{"compound": "Bi16 O40 S7 Ti1", "space_group": "P1", "system": "(1-10) surface plane", "method": "r²SCAN", "surface energy per unit area [J/m^2]": 0.55}
{"compound": "β-Sn", "system": "(112) surface plane", "method": "r²SCAN+rVV10", "remark": "perhaps lowered by a distortion", "surface energy per unit area [J/m^2]": 0.64, "measured": "Sn (I41/amd): mean surface energy 0.685 J/m² (solid-vapour, at the melting point)"}